Calculated properties

Pt-Co-Ru-Al compound Pt2Co3Ru3Al8 (space group I4/mmm, No. 139)
functional: DFT-r2SCAN
average volume per atom: 12.8 A^3/atom

AlAgSSe (space group Cc, No. 9)
functional: rMS-RPBEl
average volume per atom: 23.3 A^3/atom

hafnium titanium silicide (HfTi5Si4) (space group P4/m, No. 83)
functional: DFT-r2SCAN
average volume per atom: 15.6 A^3/atom

yttrium palladium arsenide (YPdAs) (space group P63mc, No. 186)
functional: SevenNet-0 (machine-learned potential)
average volume per atom: 20.2 A^3/atom